{"compound": "Fe2Ga3 intermetallic", "space_group": "P-3m1, #164", "method": "HSEsol", "average DOS within approximately ±0.2 eV of the Fermi level [states/eV per atom]": 0.178, "spin polarization near the Fermi level [%]": -1.68, "largest single-site spin moment (m_max) [μ_B]": 2.757}
{"compound": "LaAl2Si2 (lanthanum aluminum silicide)", "space_group": "P-3m1, #164", "system": "neutral Si vacancy, 45 atoms per supercell, pure elements as reference", "method": "HSE06", "remark": "doubtful: it includes the strain energy of another functional's geometry", "energy of formation [eV]": 2.2}
{"compound": "Mg2Au3Ag3Hg intermetallic", "space_group": "Cm, #8", "method": "PBEsol", "V/N [A^3/atom]": 17}
{"compound": "GeSeTe", "space_group": "P3m1, #156", "method": "LDA", "ΔEf [eV per atom]": 0.0}